Computed values

Ca3SiO [Imma, #74], hydrogen dopant on an oxygen site (H_O), 1 out of 6; DFT (r2SCAN); substitution energy E_sub 6.53 eV
Ta2Mo [P-3m1], neutral Ta-on-Mo antisite, 36-atom cell; DFT (PBEsol); DOS within ~0.4 eV of E_F 0.974 states/eV per atom
Pb5S3Se2 [I4/mmm], (110) surface, 6.0 Å film; DFT (PBEsol); E_vac − E_CBM 3.03 eV
PtTe2 [P-3m1, #164]; DFT (LDA); DOS within ~0.4 eV of E_F 0.400 states/eV per atom
Mg3HfPd4 [P4/mmm, #123], (110) surface plane, 11.5 Å thick; PET-OMat-S (machine-learned potential); specific surface energy 1.11 J m⁻²
Zr4S7Se [Cm, #8], sheet, 3 layers thick; DFT (r2SCAN); E_vac − E_CBM 5.32 eV
NbWS4 [P1, #1], neutral interstitial hydrogen atom (H_i), 36-atom simulation cell, with respect to the elemental phases; DFT (r2SCAN) (remark: doubtful: it includes the strain energy of another functional's geometry); E_form -0.09 eV
AlTiTaO6 [P42nm], neutral Ta-on-Al antisite, 36-atom cell; mBJ; total spin magnetic moment of the cell 2 μ_B; maximum local spin moment 0.806 μ_B
TaAsTe [Immm, #71]; DFT (PBEsol); volume 20.5 Å3/atom
SrInClBr2 [P21/m, #11], (010) surface plane, 9.4 Å thick; r²SCAN+SOC; VBM depth below vacuum 5.91 eV
KYbS2, (11-20) film, about 8 Å thick, with sodium in place of the outermost potassium; DFT (PBEsol) (remark: 4f levels left out); E_vac − E_CBM 2.67 eV
La8PtAu2 [C2/m, #12], (110) surface plane, 5.0 Å thick; DFT (PBEsol); DOS within ~0.2 eV of E_F 1.388 states/eV per atom
IOF3 [P212121, #19], tin dopant on an iodine site (Sn_I), doped with 12.5% tin; r²SCAN+D3(BJ); theoretical widest band gap in the vicinity of the Fermi level 2.559 eV; theoretical energy gap between occupied and unoccupied states 1.072 eV
alpha-Fe, (110) surface plane, 5.9 Å thick; DFT (r2SCAN); specific surface energy 2.53 J m⁻² [expt.: Fe (Im-3m): mean surface energy 1.95 J/m²]
Ti2Mo2CN3 [P3m1, #156], tin dopant on a titanium site (Sn_Ti) (next to 3 C and 3 N), 1 out of 8; PBEsol+DMFT; maximum dynamically screened moment of a d shell in the paramagnetic state 0.185 μ_B; largest instantaneous d-shell moment m_inst 1.718 μ_B
RhCu5Al6 [Cmmm, #65], (010) surface plane, 18.9 Å thick; r²SCAN+D3(BJ)-ATM+SOC; electron work function 4.73 eV
MgZn5SSe5 [Cm]; r²SCAN+D3(BJ)-ATM; theoretical widest band gap in the vicinity of the Fermi level 2.152 eV; theoretical energy gap between occupied and unoccupied states 2.152 eV
Ta2W3Mo2 [C2/m], neutral Mo-on-Ta antisite, 28-atom cell; DFT (PBEsol); DOS within ~0.4 eV of E_F 0.481 states/eV per atom
CeCo4B4-type YRh4B4, nitrogen dopant on a boron site (N_B), 1 out of 16; MS-B86bl (remark: doubtful: it includes the strain energy of another functional's geometry); substitution energy E_sub 1.97 eV
1T-ZrTe2 [P-3m1], Sb substituting for Zr, 1 in 9; rev-vdW-DF2; substitution energy E_sub 2.92 eV
EuZnSbF [P4/nmm]; HSE12; magnetization M 1.75 μB per atom
Cs5AuAs2 [R-3m, #166], (11-20) surface plane, 15.3 Å thick; hybrid DFT (HSE06); VBM depth below vacuum 2.07 eV
Cu2Ni5 [C2/m, #12]; DFT (PBEsol); volume 10.6 Å3/atom
La2NiTiO6 [R-3, #148], (11-20) surface plane, 5.6 Å thick; DFT (r2SCAN) (remark: not the ground state); VBM depth below vacuum 5.11 eV